First-principles data

Formula	Symmetry	Case	Functional	Remark	Result	measured
Na₂Pt₂P₂SO₇	Cm	-	GGA-PBEsol	-	mean electronic relative permittivity 3.583; long-wavelength refractive index (mean over directions) 1.893	-
ZnCdS2	P-4m2	-	r²SCAN	-	mean electronic relative permittivity 5.500; long-wavelength refractive index (mean over directions) 2.345	-
ZnTe	P42/mnm	-	PBEsol+U	-	mean electronic relative permittivity 8.082; long-wavelength refractive index (mean over directions) 2.843	ZnTe (F-43m): electronic permittivity = 7.28 (300 K); ZnTe (cubic, point group -43m, F-43m): refractive index = 3.06 (single crystal, at 589 nm)
Li₃BrICl	Cc	-	r²SCAN	-	mean electronic relative permittivity 2.758; long-wavelength refractive index (mean over directions) 1.661	-
ZnGaPO	Pca21	-	GGA-PBEsol	doubtful	mean electronic relative permittivity 8.449; long-wavelength refractive index (mean over directions) 2.907	-
HgZn₄SSe₄	I-4m2	-	GGA-PBEsol	doubtful	mean electronic relative permittivity 8.432; long-wavelength refractive index (mean over directions) 2.904	-
AuPS₂	Pm	-	r2SCAN+D4	doubtful	mean electronic relative permittivity 7.000; long-wavelength refractive index (mean over directions) 2.646	-
ordered Mg₀.₂₅Zn₀.₇₅S	P-43m	-	GGA-PBEsol	-	mean electronic relative permittivity 5.528; long-wavelength refractive index (mean over directions) 2.351; birefringence (extraordinary less ordinary index) 0.000	-
Sr3Ta2O8	R-3m	-	r2SCAN+D3(BJ)-ATM	-	mean electronic relative permittivity 3.338; long-wavelength refractive index (mean over directions) 1.827; birefringence (extraordinary less ordinary index) 0.034	-
CsSnTeS₂	P1	-	r²SCAN	-	mean electronic relative permittivity 5.066; long-wavelength refractive index (mean over directions) 2.251	-
InCl	Cmcm	+1.5% biaxial strain in the (001) plane	GGA-PBEsol	doubtful	mean electronic relative permittivity 7.150; long-wavelength refractive index (mean over directions) 2.674	-
BaSrLuBiO₆	F-43m	-	r2SCAN+D3(BJ)	-	mean electronic relative permittivity 4.396; long-wavelength refractive index (mean over directions) 2.097; birefringence (extraordinary less ordinary index) 0.000	-
BeZn₃Se₄	P-43m	-	r2SCAN+D3(BJ)	-	mean electronic relative permittivity 6.170; long-wavelength refractive index (mean over directions) 2.484; birefringence (extraordinary less ordinary index) 0.000	-
Ca₂CdSe₃	Immm	-	r2SCAN+D3(BJ)-ATM	doubtful	mean electronic relative permittivity 6.488; long-wavelength refractive index (mean over directions) 2.547	-
SrSe₃	Pc	-	r2SCAN+D3(BJ)-ATM	doubtful	mean electronic relative permittivity 7.304; long-wavelength refractive index (mean over directions) 2.703	-
Ga₂AlBP₄	Amm2	[010] axis strained uniaxially by -4.5%	HLE16	doubtful	mean electronic relative permittivity 8.374; long-wavelength refractive index (mean over directions) 2.894	-
TiPd₂O₆	P-31m	-	r²SCAN	doubtful	mean electronic relative permittivity 12.47; long-wavelength refractive index (mean over directions) 3.531	-
Y₂ScNa₃O₆	C2/m	cell parameters taken from Y₂ScCu₃O₆	r2SCAN+D3(BJ)	-	mean electronic relative permittivity 3.522; long-wavelength refractive index (mean over directions) 1.877	-
Mg4OTe3	R3m	-	N12	doubtful	mean electronic relative permittivity 5.765; long-wavelength refractive index (mean over directions) 2.401	-
B₄NP₂As	Cm	-	r²SCAN	doubtful	mean electronic relative permittivity 8.593; long-wavelength refractive index (mean over directions) 2.931	-
scheelite LuNbO₄	I4₁/a	(001) in-plane biaxial strain of +1%	r2SCAN+D3(BJ)-ATM	-	mean electronic relative permittivity 4.567; long-wavelength refractive index (mean over directions) 2.137; birefringence (extraordinary less ordinary index) -0.086	-
TiGe3O8	P-4m2	-	GGA-PBEsol	-	mean electronic relative permittivity 2.538; long-wavelength refractive index (mean over directions) 1.593; birefringence (extraordinary less ordinary index) 0.002	-
Cs₂Pb₂I₄ClBr	Amm2	-	GGA-PBEsol	-	mean electronic relative permittivity 5.474; long-wavelength refractive index (mean over directions) 2.340	-
SrPbO2	Pmmn	-	r²SCAN	-	mean electronic relative permittivity 4.485; long-wavelength refractive index (mean over directions) 2.118	-
Ca₂SnSe₃	P-3m1	-	GGA-PBEsol	doubtful	mean electronic relative permittivity 8.427; long-wavelength refractive index (mean over directions) 2.903	-
KLu2TaO6	C2/m	-	r2SCAN+D3(BJ)	-	mean electronic relative permittivity 3.797; long-wavelength refractive index (mean over directions) 1.948	-
Cd₃Zn₃S₂Se₄	P3m1	-	GGA-PBEsol	doubtful	mean electronic relative permittivity 7.180; long-wavelength refractive index (mean over directions) 2.680	-
orthorhombic BaSi₂	-	[010] axis strained uniaxially by -3%	GGA-PBEsol	doubtful	mean electronic relative permittivity 14.25; long-wavelength refractive index (mean over directions) 3.775	-
Cd2Sn3O8	C2/m	at 1.5 GPa	GGA-PBEsol	doubtful	mean electronic relative permittivity 4.459; long-wavelength refractive index (mean over directions) 2.112	-
MgHg₂BeZn₂S₆	Cm	-	GGA-PBEsol	doubtful	mean electronic relative permittivity 6.592; long-wavelength refractive index (mean over directions) 2.567	-
In₂Se₅	I4/m	-	HLE16	-	mean electronic relative permittivity 7.842; long-wavelength refractive index (mean over directions) 2.800	-
InSbF₆	C2/m	sheared by +2.25% between the [100] and [010] axes	r2SCAN+D3(BJ)-ATM	-	mean electronic relative permittivity 2.594; long-wavelength refractive index (mean over directions) 1.611	-